Calculated properties

FeCo6 [I4/mmm], (001) surface by r2SCAN -> surface formation energy 2.61 J m⁻²
CsMo3Cl7 [P-31c], (2-1-14) surface by r²SCAN+rVV10 -> surface formation energy 0.20 J m⁻²
Y2CS [P63/mmc], (10-10)-oriented surface by r2SCAN -> surface formation energy 1.13 J m⁻²
Fe2Ni5Ga [Cmmm], (111) surface by r2SCAN -> surface formation energy 2.16 J m⁻²